Computed values

VCo₆Ge [P4/mmm, tetragonal], In_Ge, on 1 of 4 sublattice sites / BEEF-vdW (remark: doubtful) / density of states within about 0.4 eV of the Fermi level: 1.308 states/eV per atom / spin polarisation near the Fermi level: -52.43 % / net spin moment of the cell: 21.91 μB / largest spin moment on one atom: 1.380 μB
Cu₂GeS₃ (copper germanium sulfide) [Imm2, orthorhombic], Si_Cu, dopant: Si, 10% / r2SCAN+rVV10 / density of states within about 0.4 eV of the Fermi level: 0.153 states/eV per atom
Ti₂TaAlIr₄Co₈ [Fmm2, orthorhombic] / GAM / density of states within about 0.4 eV of the Fermi level: 1.051 states/eV per atom / spin polarisation near the Fermi level: -59.82 % / largest spin moment on one atom: 1.436 μB
Sc₆Se₂S₃ [C2/m, monoclinic] / r2SCAN+SOC / density of states within about 0.4 eV of the Fermi level: 0.518 states/eV per atom
Mn₄Fe₃Ni₅ [Cm, monoclinic], Al_Ni (site 5 of 5), on 1 of 15 sublattice sites / r2SCAN (remark: not the ground state) / density of states within about 0.4 eV of the Fermi level: 0.689 states/eV per atom / spin polarisation near the Fermi level: -52.99 % / net spin moment of the cell: 78.91 μB / largest spin moment on one atom: 3.704 μB
Co2NiAl3 [P4/mmm], neutral N interstitial, 24-atom cell / HSE06 / density of states within about 0.4 eV of the Fermi level: 0.305 states/eV per atom
Zr₅C₃Sn₂ [C2/m, monoclinic], S_C (site 2 of 2), on 1 of 9 sublattice sites / BEEF-vdW / density of states within about 0.4 eV of the Fermi level: 0.388 states/eV per atom
Si₂C (disilicon carbide) [P2/m, monoclinic] / PBEsol / density of states within about 0.4 eV of the Fermi level: 0.121 states/eV per atom
Ca₂Pd₄SnSi₃ [P4̄m2, tetragonal], As_Sn, on 1 of 4 sublattice sites / PBEsol / density of states within about 0.4 eV of the Fermi level: 0.481 states/eV per atom
TiZrO [P3m1, trigonal] / HSE06 / density of states within about 0.4 eV of the Fermi level: 0.270 states/eV per atom / shear modulus (Hill average): 115.0 GPa / Young's modulus (Hill average): 286.3 GPa / elastic constant C11: 343.9 GPa / elastic constant C12: 91.04 GPa / elastic constant C13: 118.8 GPa
Au₄In₃SnSb₄ [Cm, monoclinic], Sn_Sb⁰ (site 2 of 4), periodic cell with 36 atoms / HSE06 / density of states within about 0.4 eV of the Fermi level: 0.326 states/eV per atom
Mg₄AuCu₂Al [C2/m, monoclinic] / PBEsol / density of states within about 0.4 eV of the Fermi level: 0.298 states/eV per atom
ScMn₆Sn₆ [P6/mmm, hexagonal], Ge_Sn (site 3 of 3), on 1 of 18 sublattice sites / PBEsol (remark: doubtful: the average over energy may be far from the value at the Fermi level itself, and can even change the other way) / density of states within about 0.4 eV of the Fermi level: 0.588 states/eV per atom / spin polarisation near the Fermi level: -5.96 %
Y₃Zn [Cmmm, orthorhombic] / HSE06 / density of states within about 0.4 eV of the Fermi level: 0.995 states/eV per atom / shear modulus (Hill average): 30.33 GPa / Young's modulus (Hill average): 74.70 GPa / Poisson's ratio (Hill average): 0.231 / longitudinal speed of sound in a polycrystal: 4.257 km/s / transverse speed of sound in a polycrystal: 2.517 km/s
Sr₅Ca₂ [C2/m, monoclinic], Hf_Ca, on 1 of 8 sublattice sites / r2SCAN / density of states within about 0.4 eV of the Fermi level: 1.300 states/eV per atom
Mg₄RhPd₂Au [R3̄m, rhombohedral], V_Au⁰, periodic cell with 32 atoms / r2SCAN / density of states within about 0.4 eV of the Fermi level: 0.354 states/eV per atom
Au3Ag2In4 [P3m1] / PBEsol / density of states within about 0.4 eV of the Fermi level: 0.352 states/eV per atom
Pd₈Te₇Cl [Cm, monoclinic], pair in the close arrangement / LDA / density of states within about 0.4 eV of the Fermi level: 0.536 states/eV per atom
Sr2YS3 [P-3m1], neutral S vacancy (next to 6 Sr), 24-atom cell / HSE06 / density of states within about 0.4 eV of the Fermi level: 0.241 states/eV per atom
Cu₃CoSe₄ [P4̄3m, cubic] / TM / density of states within about 0.4 eV of the Fermi level: 0.712 states/eV per atom / spin polarisation near the Fermi level: 11.62 % / largest spin moment on one atom: 1.420 μB
YRhAu2 [P4/mmm], Lu substituting for Y, 1 in 8 / PBEsol / density of states within about 0.4 eV of the Fermi level: 0.171 states/eV per atom
In₃Te [R3̄m, rhombohedral] / r2SCAN+rVV10+SOC / density of states within about 0.4 eV of the Fermi level: 0.402 states/eV per atom
Zr₂BTe [P6₃/mmc, hexagonal] / HSE06 / density of states within about 0.4 eV of the Fermi level: 0.362 states/eV per atom
MgAgZn₂Se₄ [I4̄2m, tetragonal], Cu_Zn, on 1 of 8 sublattice sites / HSE06 / density of states within about 0.4 eV of the Fermi level: 0.478 states/eV per atom